First-principles data

YLuAl2O6 [P4/mmm] (on the lattice of LaLuAl2O6) was studied in WC, where its theoretical E_gap equals 2.85 eV.